Calculated properties

Task: estimate the DFT (r2SCAN) result for ZrN in Fm-3m (in hydrostatic tension).
Answer: distance between the Zr-N neighbours that the load stretches most (at 0% mean linear strain) 2.293 Å, distance between the Zr-N neighbours that the load stretches most (at 0.8% mean linear strain) 2.311 Å, distance between the Zr-N neighbours that the load stretches most (at 2% mean linear strain) 2.339 Å, distance between the Zr-N neighbours that the load stretches most (at 4% mean linear strain) 2.385 Å and distance between the Zr-N neighbours that the load stretches most (at 6% mean linear strain) 2.431 Å